compound, space group, case, method, remark, result
CH₃C(O)CHC(CH₂)O* → CH₃CCHC(CH₂)O* + O* on Al/Cu-terminated θ-CuAl₂(101), -, -, harmonic transition-state theory on rev-vdW-DF2, this method missed its lab check on barriers, "base-10 logarithm of the forward reaction rate constant in s⁻¹ at 200 °C 6.8; base-10 logarithm of the forward reaction rate constant in s⁻¹ at 300 °C 7.8; base-10 logarithm of the forward reaction rate constant in s⁻¹ at 400 °C 8.5; log10 k_b (s⁻¹ per site, unit coverages) at 300 °C -0.3"
amorphous gallium-zinc oxide (1:5 Ga:Zn), -, "H atom (neighbours Zn at 1.67 Å (which has 3 O), Zn at 1.69 Å (3 O); nearest O at 2.79 and 2.87 Å) at an O vacancy holding one H (charge 0; as H on metal; the missing O was bonded to 1 Ga and 2 Zn; nearest metals Ga at 1.8 Å, Zn at 1.9 Å, Zn at 1.9 Å, Zn at 3.2 Å and Zn at 3.3 Å)", r²SCAN, not checked against measurements; a learned potential made the glass; it may ionize in a larger cell; this form is never the stable one in HSE06, isotropic part of the ¹H hyperfine tensor 138 MHz; ¹H HFCC (smallest-magnitude principal component) 135 MHz; principal hyperfine parameter A_ii of ¹H (second largest in magnitude) 136 MHz; ¹H A-tensor principal value (largest by absolute value) 145 MHz
non-crystalline Ti₃₆W₂₄N₄₀, -, quenched from the melt, GGA-PBEsol, "its elements have begun to separate, so it may depend on the cell's size; a learned potential made the glass", DOS(E_F) 0.48 states/(eV atom)
saddle point for H migration into the Si/Ti-terminated (210) surface of TiSi, -, "axes b < c < a, 1.0 H atoms/nm², between its most stable site up to 2.15 Å deep and that 2.15 to 4.3 Å deep", rev-vdW-DF2, -, height of H relative to the top atomic plane of the clean surface -3.03 angstrom; nearest-neighbor H–Ti distance 1.71 angstrom; nearest-neighbor H–Si distance 1.74 angstrom; QTAIM charge of H -0.65 e
amorphous HfO₂/amorphous InGaZn₄O₇ heterostructure, -, Hf atom (bonded to 5 O at 1.96 to 2.32 Å and 1 N at 2.31 Å; bonded to the added N; 0.5 Å into the amorphous HfO2 from the interface) at an O vacancy with added N (charge +2; spin moment 1 μB; 0.6 Å into the amorphous HfO2 from the interface) in a stack, PBEsol ΔSCF on HSE06 geometries, atoms' shifts narrowly missed their lab check; one small model of the interface; the mean of any spin-split line; includes a wider rearrangement of the stack; the frozen core made Hf's shifts 21% too large in test molecules, Hf 4f core-level shift (CLS) referenced to the same atom in the defect-free cell -0.15 eV
amorphous indium-zinc oxide (1:2 In:Zn), -, "Zn atom (with a share of the trapped electrons; neighbours O at 1.93 and 2.00 Å; nearest metal Zn at 2.55 Å; 1.6 Å from the defect) at an O vacancy holding one H (charge -1; as H on metal; the missing O was bonded to 4 Zn; nearest metals Zn at 1.6 Å, Zn at 1.6 Å, Zn at 1.8 Å, Zn at 2.1 Å and Zn at 3.3 Å)", r²SCAN ΔSCF, "not checked against measurements; a learned potential made the glass; it may ionize in a larger cell; metals trap two of the electrons, and in HSE06 such forms are almost never as stable as charge +1; without the cell's charged background, about 0.2 eV higher per unit of positive charge", core-electron binding energy shift ΔCEBE of Zn 2p from the Zn mean in the defect-free film 0.40 eV
theta-aluminum(III) oxide, C2/m, "O vacancy defect (v_O), O site type: 3 × Al at mean 1.83 Å, spin polarization 0 μB at q = +2 and 1 μB at q = +1", DD-r²SCAN, one charge is never the lowest (negative U); one vibration describes it poorly; such values missed their lab check, "HR factor, q = +2, starting at the q = +1 geometry 63; effective vibrational quantum ħΩ at charge +2 along the generalized coordinate Q between charge states +2 and +1 37 meV; HR factor, q = +1, starting at the q = +2 geometry 54; effective vibrational quantum ħΩ at charge +1 along the generalized coordinate Q between charge states +2 and +1 40 meV; spectral width of the emission at T = 0 K (e⁻ capture, initial q = +2) 0.50 eV; free-to-bound emission linewidth at 0 K (hole capture in charge state +1) 0.64 eV"
GaAs (gallium monoarsenide), F-43m, "substitutional Sb on the As site at the Ga-core undissociated 60° dislocation, Burgers vector 1/2⟨110⟩, line along ⟨110⟩, glide plane (111), core structure: glide set, with a 5/7 ring and a single period, one defect per 16.0 Å of line", HSE06 on r²SCAN geometries, the same calculation in r2SCAN missed its lab check in Si, "defect–dislocation interaction energy at defect charge q = 0, with attraction counted as positive 0.55 eV"
gaseous GaH2Me, -, name: dihydrido(methyl)gallium, binary-encounter-Bethe (BEB) theory on G0W0 levels//ωB97X-D3(BJ), this method missed its lab check, peak electron-impact total ionization cross section (TICS) 7.34 Å²
the reactant complex of the gas-phase protolysis ScBr3 + CH3C(O)OH → Sc(CH3C(O)O)Br2 + HBr, -, singlet, PW6B95-D3(BJ)//ωB97X-D3(BJ), not checked against measurements, enthalpy at 298 K with respect to the infinitely separated reactants -160.3 kJ mol⁻¹
Q³ α-cristobalite SiO₂(101) surface (4.9 SiOH nm⁻²), -, "band of the umbrella of CH3 bonded to N (mixed with the antisymmetric deformation of CH3 bonded to N; 6 modes per cell) at the reacting site after the step B-O-H* + Hf(NMe2)4 → B-O-Hf(NMe2)3* + HNMe2 (earlier: BCl3 binds at O-H and loses Cl as HCl, then H2O replaces the grafted group's Cl with OH, releasing HCl (twice)), in-plane cell area of 1.6 nm²", rev-vdW-DF2, not checked against measurements; the product may have lower forms, out-of-plane IR intensity per cell 3.8 km/mol
a shorted capacitor of wurtzite GaN (0001) between SrO-ended SrNbO3(001) electrodes, -, "8 cation planes thick, cubic perovskite SrNbO3 strained to fit the film, abrupt single-domain model", PBEsol on r²SCAN+rVV10 geometries, "not checked against measurements; an electrode reconstructed; carriers spilled into the film in r2SCAN+rVV10, so barriers and fields reflect a pinned band edge, not the interface", out-of-plane electric field in the film (negative when opposite to the polarization) -13.9 MV/cm